DFT (PBEsol) run on cubic Hg3S4Sn (P-43m), +1% equibiaxial strain in (001) finished: volume = 27.2 Å³/atom
PET-OMat-S (machine-learned potential) run on hexagonal FeRe3 (P6_3/mmc) finished: volume = 14.0 Å³/atom
OFR2 run on Cu6In2BiSb (P-6m2) finished: volume = 17.6 Å³/atom
PET-OMat-S (machine-learned potential) run on triclinic Al5As4Ga3P4 (P1), -1.5% uniaxial strain parallel to [100] finished: volume = 17.8 Å³/atom
DFT (r2SCAN) run on tetragonal CoIr5Si3 (I-4m2) (remark: doubtful) finished: volume = 14.4 Å³/atom
BLYP run on hexagonal Fe5Si (P-62m), -0.5% equibiaxial strain in (0001) (remark: doubtful) finished: volume = 12.0 Å³/atom
DFT (r2SCAN) run on Na3RbK2Bi2 (P3m1) finished: volume = 39.6 Å³/atom
DFT (r2SCAN) run on rhombohedral H6MnTi (R-3m) finished: volume = 6.2 Å³/atom
MACE-MPA-0 (machine-learned potential) run on tetragonal Co3Fe3Ni2 (P4mm) finished: volume = 11.5 Å³/atom
DFT (PBEsol) run on Co2Sn3 (R-3c) finished: volume = 18.7 Å³/atom
PET-OMat-S (machine-learned potential) run on monoclinic CoCu5Pt (Cm) finished: volume = 12.4 Å³/atom
DFT (PBEsol) run on tetragonal Br6K2Si (I4/m) finished: volume = 29.4 Å³/atom